Simulation summary

Within TASK, Fe on In's site with added H near the interface of amorphous HfO2 on amorphous In2O3 (3.0 Å into the amorphous In2O3 from interface 1) (remark: one site in one model; the glass itself may hold the carrier; includes a wider rearrangement of the stack; involves a charge at which the stack's own anions bond to each other; not checked against measurements) is found to have a +4/+3 trap level above the valence band edge of amorphous In2O3 of 0.67 eV, a +4/+2 trap level above the valence band edge of amorphous In2O3 of 0.71 eV and a +3/+1 trap level above the valence band edge of amorphous In2O3 of 0.75 eV.